Simulation summary

Compound & Space group & System & Method & Remark & Result \\
\hline
AlIn$_{4}$PSb$_{4}$ & R3m & keeping the Ga$_{4}$AlPSb$_{4}$ lattice & GGA-PBEsol & without LO-TO splitting & highest Γ-point phonon frequency 367 1/cm \\
Sn$_{2}$RbCsO$_{3}$ & C2 & keeping the CsKSn$_{2}$O$_{3}$ lattice & HSE & - & calculated band gap 2.10 eV \\